Relaxed structures from a DFT study of Be on Ga's site next to P on N's site in GaN (P63mc)

They can include metastable forms, forms that only their symmetry keeps from distorting, and reference structures, such as a clean host or a free molecule. Many lattices were held, and may come from another functional. Learned potentials proposed many of the starting structures, and made any amorphous part.

A supercell with the defect (1 Be, 35 Ga, 35 N and 1 P atoms, charge +1), relaxed in r2SCAN:
72
Lattice="-7.9599 2.7574 5.1846 7.9599 -2.7574 5.1846 4.7759 8.2721 5.1846" pbc="T T T"
N -0.015 1.851 1.964
Ga -1.603 0.945 2.595
Ga 1.59 0.963 2.598
N -1.609 0.945 4.545
N 1.579 0.945 4.525
N 3.171 3.641 4.545
N -3.188 3.714 4.549
N 6.372 -1.801 4.56
N 4.755 0.883 4.574
N 0.016 3.685 4.562
Ga 4.743 -0.937 5.216
Ga 6.391 1.725 5.202
Ga 3.164 1.809 5.207
Ga 0.034 1.851 5.214
Ga -1.558 4.619 5.201
Ga 1.616 4.604 5.195
Ga 3.19 7.446 5.25
Ga -2.989 1.996 5.283
Ga 4.798 4.346 5.266
Be -6.092 2.223 5.471
N -3.178 1.841 7.149
N -1.593 4.568 7.142
N 1.588 4.613 7.142
N 7.952 4.598 7.13
N -0.023 7.364 7.148
N 6.414 7.428 7.103
N 4.716 -0.943 7.2
N 0.012 1.83 7.163
N 3.17 1.839 7.158
N 6.367 1.808 7.151
N -4.765 4.618 7.152
N 4.782 4.553 7.192
N 3.186 7.367 7.166
Ga 4.823 6.448 7.707
Ga -1.571 0.908 7.796
Ga 1.599 0.896 7.831
Ga 4.76 0.921 7.776
Ga 7.969 0.922 7.793
Ga 6.386 3.646 7.788
Ga -3.195 3.696 7.815
Ga 0.009 3.673 7.789
Ga 3.162 3.677 7.794
Ga 9.56 3.692 7.766
Ga -1.61 6.407 7.769
Ga 1.573 6.449 7.779
Ga 7.943 6.437 7.75
Ga -4.765 6.457 7.769
Ga -0.126 9.209 7.767
N 0.037 3.64 9.734
N 3.165 3.712 9.729
N 6.408 3.671 9.725
N 9.632 3.693 9.732
N -1.583 6.264 9.72
N 4.765 6.447 9.677
N 7.97 6.416 9.697
N 1.526 6.501 9.726
P -2.645 9.131 9.673
N -0.749 9.162 9.716
N 1.645 0.89 9.801
Ga 4.789 4.591 10.295
Ga 3.156 7.361 10.32
Ga 6.375 7.371 10.266
Ga 0.051 1.818 10.385
Ga 3.183 1.896 10.392
Ga 1.574 4.631 10.376
Ga 7.984 4.602 10.374
Ga -0.128 7.338 10.376
N 4.78 4.555 12.23
N 6.374 7.413 12.175
N 1.591 4.611 12.33
N 3.165 7.37 12.269
Ga 4.793 6.434 12.681

A supercell with the defect (1 Be, 35 Ga, 35 N and 1 P atoms, charge +1), relaxed in HSE06:
72
Lattice="-7.9599 2.7574 5.1846 7.9599 -2.7574 5.1846 4.7759 8.2721 5.1846" pbc="T T T"
N -0.015 1.851 1.966
Ga -1.604 0.947 2.596
Ga 1.591 0.961 2.595
N -1.607 0.947 4.547
N 1.581 0.944 4.524
N 3.171 3.639 4.547
N 6.374 -1.803 4.561
N 4.756 0.884 4.575
N -3.184 3.715 4.551
N 0.017 3.687 4.564
Ga 4.744 -0.934 5.214
Ga 6.392 1.726 5.202
Ga 3.164 1.807 5.206
Ga 0.04 1.852 5.213
Ga -1.555 4.625 5.201
Ga 1.618 4.604 5.196
Ga -2.966 2.009 5.292
Ga 4.795 4.339 5.268
Ga 3.178 7.453 5.256
Be -6.1 2.22 5.469
N -3.174 1.842 7.149
N -1.592 4.569 7.142
N 1.588 4.612 7.144
N 7.951 4.599 7.13
N -0.023 7.364 7.147
N 6.413 7.425 7.108
N 4.715 -0.943 7.2
N 0.012 1.83 7.163
N 3.171 1.837 7.159
N 6.368 1.808 7.153
N -4.764 4.617 7.153
N 4.781 4.551 7.192
N 3.184 7.368 7.168
Ga 4.821 6.447 7.705
Ga 7.945 6.439 7.747
Ga -1.568 0.907 7.796
Ga 1.599 0.894 7.83
Ga 4.761 0.92 7.776
Ga 7.969 0.922 7.793
Ga 6.386 3.646 7.788
Ga -3.194 3.698 7.816
Ga 0.009 3.672 7.79
Ga 3.161 3.675 7.795
Ga 9.56 3.691 7.764
Ga -1.611 6.409 7.769
Ga 1.57 6.448 7.78
Ga -4.766 6.455 7.768
Ga -0.13 9.208 7.76
N 0.035 3.639 9.736
N 3.165 3.709 9.729
N 6.408 3.674 9.725
N 9.633 3.694 9.732
N -1.586 6.263 9.721
N 4.763 6.447 9.679
N 7.971 6.418 9.696
N 1.524 6.501 9.727
P -2.633 9.121 9.664
N -0.765 9.156 9.712
N 1.646 0.893 9.801
Ga 4.786 4.59 10.293
Ga 3.153 7.363 10.318
Ga 6.375 7.372 10.263
Ga 0.052 1.817 10.386
Ga 3.184 1.893 10.392
Ga 1.575 4.629 10.375
Ga 7.982 4.604 10.371
Ga -0.133 7.334 10.377
N 4.778 4.555 12.229
N 6.372 7.412 12.173
N 1.591 4.611 12.331
N 3.164 7.37 12.269
Ga 4.791 6.434 12.67

A supercell with the defect (1 Be, 35 Ga, 35 N and 1 P atoms, charge +1), relaxed in PBEsol:
72
Lattice="-7.9599 2.7574 5.1846 7.9599 -2.7574 5.1846 4.7759 8.2721 5.1846" pbc="T T T"
N -0.015 1.85 1.963
Ga -1.603 0.946 2.595
Ga 1.59 0.962 2.598
N -1.612 0.945 4.544
N 1.578 0.947 4.525
N 3.172 3.642 4.545
N -3.189 3.715 4.547
N 6.372 -1.801 4.558
N 4.755 0.885 4.573
N 0.015 3.685 4.562
Ga 4.742 -0.935 5.215
Ga 6.391 1.727 5.201
Ga 3.164 1.81 5.207
Ga 0.032 1.852 5.214
Ga -1.558 4.618 5.203
Ga 1.616 4.603 5.196
Ga -2.997 1.994 5.281
Ga 4.798 4.347 5.268
Ga 3.181 7.449 5.252
Be -6.083 2.222 5.471
N -3.178 1.841 7.149
N -1.593 4.57 7.143
N 1.588 4.611 7.142
N 7.952 4.597 7.13
N -0.021 7.363 7.148
N 6.414 7.424 7.108
N 4.718 -0.942 7.197
N 0.012 1.83 7.163
N 3.17 1.838 7.157
N 6.368 1.808 7.15
N -4.766 4.617 7.152
N 4.782 4.552 7.193
N 3.185 7.367 7.167
Ga 4.822 6.447 7.706
Ga -1.571 0.909 7.794
Ga 1.599 0.896 7.83
Ga 4.762 0.922 7.775
Ga 7.969 0.921 7.792
Ga 6.387 3.646 7.788
Ga -3.195 3.696 7.814
Ga 0.008 3.673 7.79
Ga 3.162 3.676 7.795
Ga 9.56 3.691 7.765
Ga -1.609 6.411 7.771
Ga 1.573 6.447 7.78
Ga 7.945 6.436 7.752
Ga -4.765 6.457 7.769
Ga -0.123 9.208 7.767
N 0.035 3.64 9.734
N 3.165 3.712 9.729
N 6.407 3.671 9.726
N 9.63 3.691 9.73
N -1.583 6.267 9.721
N 4.764 6.447 9.677
N 7.97 6.416 9.698
N 1.527 6.498 9.726
P -2.637 9.138 9.678
N -0.739 9.158 9.713
N 1.643 0.892 9.796
Ga 4.788 4.591 10.296
Ga 3.155 7.36 10.32
Ga 6.375 7.372 10.265
Ga 0.05 1.817 10.384
Ga 3.183 1.896 10.391
Ga 1.574 4.629 10.377
Ga 7.982 4.602 10.375
Ga -0.125 7.338 10.376
N 4.78 4.557 12.233
N 6.375 7.412 12.175
N 1.591 4.61 12.33
N 3.165 7.37 12.27
Ga 4.793 6.436 12.683

A supercell with the defect (1 Be, 35 Ga, 35 N and 1 P atoms, charge +1), relaxed in RPBE:
72
Lattice="-7.9599 2.7574 5.1846 7.9599 -2.7574 5.1846 4.7759 8.2721 5.1846" pbc="T T T"
N -0.018 1.85 1.963
Ga -1.604 0.942 2.594
Ga 1.587 0.965 2.598
N -1.629 0.942 4.545
N 1.571 0.95 4.525
N 3.176 3.65 4.545
N -3.199 3.709 4.545
N 6.372 -1.802 4.555
N 4.752 0.884 4.572
N 0.013 3.684 4.562
Ga 4.743 -0.938 5.216
Ga 6.39 1.725 5.2
Ga 0.016 1.849 5.215
Ga 3.161 1.813 5.206
Ga -1.566 4.608 5.203
Ga 1.614 4.602 5.195
Ga 3.201 7.441 5.243
Ga -3.054 1.968 5.261
Ga 4.804 4.357 5.267
Be -6.077 2.231 5.478
N -3.187 1.837 7.143
N -1.596 4.568 7.143
N 1.586 4.611 7.142
N 7.954 4.596 7.133
N 6.415 7.427 7.1
N 4.72 -0.942 7.197
N 0.01 1.829 7.163
N 3.167 1.84 7.157
N 6.366 1.808 7.15
N -4.767 4.619 7.152
N 4.783 4.555 7.194
N -0.019 7.365 7.151
N 3.188 7.364 7.162
Ga 4.825 6.449 7.703
Ga -1.577 0.91 7.789
Ga 1.597 0.895 7.833
Ga 4.759 0.923 7.773
Ga 7.967 0.921 7.793
Ga 6.388 3.644 7.789
Ga -3.198 3.692 7.81
Ga 0.007 3.672 7.789
Ga 3.161 3.678 7.794
Ga 9.562 3.69 7.768
Ga -1.608 6.41 7.771
Ga 1.576 6.447 7.779
Ga 7.941 6.435 7.753
Ga -4.764 6.46 7.77
Ga -0.115 9.21 7.769
N 0.037 3.638 9.734
N 3.165 3.715 9.73
N 6.409 3.666 9.729
N 9.637 3.69 9.732
N -1.576 6.27 9.721
N 4.766 6.448 9.675
N 7.969 6.413 9.699
N 1.53 6.499 9.727
P -2.623 9.154 9.689
N -0.699 9.181 9.729
N 1.642 0.883 9.801
Ga 4.792 4.593 10.296
Ga 3.159 7.359 10.321
Ga 6.376 7.373 10.264
Ga 0.049 1.814 10.383
Ga 3.181 1.899 10.391
Ga 1.573 4.632 10.377
Ga 7.987 4.599 10.377
Ga -0.116 7.342 10.378
N 4.782 4.56 12.236
N 6.38 7.414 12.176
N 1.59 4.61 12.331
N 3.168 7.367 12.274
Ga 4.798 6.438 12.693
